DFT results

TiTa in P4/nmm, (0 0 1) surface, 6.4 Å film by vdW-DF3-opt1 -> surface energy 1.7 J/m²
Hg7Se3Te4 in Cm, Li substituting for Hg (site 6 of 7), 1 in 21 by mBEEF (remark: doubtful: it includes the strain energy of another functional's geometry) -> substitution energy -1.3 eV